First-principles data

| formula | symmetry | case | method | remark | mean Fermi velocity [×10⁵ m/s] |
|---|---|---|---|---|---|
| tetragonal Mo5Si3 | I4/mcm | r2SCAN structure | r2SCAN + spin-orbit coupling | - | 3.74 |
| Ti2Sn3 | Cmce | r2SCAN structure, axes a < c < b | r2SCAN + spin-orbit coupling | - | 3.38 |
| hcp Cs | - | cell and coordinates from the r²SCAN meta-GGA | r2SCAN + spin-orbit coupling | - | 6.27 |
| TiRuSi | Pnma, orthorhombic | r2SCAN-relaxed structure, b < a < c | r2SCAN + spin-orbit coupling | - | 2.30 |
| CaBe2Ge2-type LaPt2Ge2 | - | cell and coordinates from the r²SCAN meta-GGA | GGA-PBEsol | - | 5.14 |
| NaSnS2 | R-3m, rhombohedral | cell and coordinates from the r²SCAN meta-GGA | HSE | the lattice has imaginary phonons at 295 K in one or more functionals | 4.41 |
| NbCoSi | Pnma, orthorhombic | r2SCAN-relaxed structure, b < a < c | HSE | - | 3.47 |
| YZn3 | Pnma | r2SCAN structure, axes b < a < c | r²SCAN | - | 5.08 |
| LaZn4 | Cmcm, orthorhombic | r2SCAN-optimized geometry with lattice parameters c < a < b | r2SCAN + spin-orbit coupling | - | 5.24 |
| YPd2Al | P6_3/mmc, hexagonal | cell and coordinates from the r²SCAN meta-GGA | LAK | - | 6.50 |
| Sc3NiC4 | Immm, orthorhombic | structure optimized with r2SCAN, axes chosen so that c > b > a | HSE | - | 5.58 |
| Pu2C3-type Y2C3 | - | cell and coordinates from the r²SCAN meta-GGA | LAK | - | 2.08 |
| V3Co | Pm-3n | r2SCAN structure | HSE | - | 4.96 |
| NbNiSi | Pnma, orthorhombic | r2SCAN-relaxed structure, b < a < c | GGA-PBEsol | - | 2.46 |
| LiPt7 | Fm-3m | r2SCAN structure | r2SCAN + spin-orbit coupling | - | 4.53 |
| AlB2-type NbB2 | P6/mmm | r2SCAN structure | r²SCAN | - | 9.20 |